Compound, System, Theory, Valence band maximum below the vacuum level [eV]
rocksalt magnesium sulfide(001) slab, slab thickness = 12.9 Å, HSE06@PBE, 6.16